Calculated properties

r²SCAN predicts that a Ga atom (bonded to 4 O at 1.80 to 1.91 Å) in amorphous InGaZnO4 with a low mass density of 5.24 g cm⁻³ (defect-free, quenched sample 6) (remark: such values missed their lab check; a learned potential made the glass) has a C_Q(⁷¹Ga) of -19.2 MHz and a quadrupolar asymmetry of 0.78.